Computed values

formula, symmetry, case, theory, calculated Eg [eV]
CdGaSbSe, R3m, -, HISS, 1.31
ordered In0.25Al0.5Ga0.25P0.75As0.25, "Amm2, No. 38", -, HSE, 2.03
Ti2Ni3, "C2/m, No. 12", same cell size and shape as Ti2Pt3, HSE, 0.00
Sc3P2Se, Immm, -, r2SCAN+SOC, 0.00